Q: What does r²SCAN+rVV10//rev-vdW-DF2 give for MoOI4 adsorbed on Si-terminated tetragonal MoSi2(112) (remark: the same calculation in rev-vdW-DF2 missed its lab check; the surface itself rearranges; some starts fell apart, so it may be short-lived)?
A: The adsorption energy, with more negative values meaning stronger binding is -4.70 eV and the E_form using solid Mo and HI, H2O and H2 gases as references is -5.59 eV.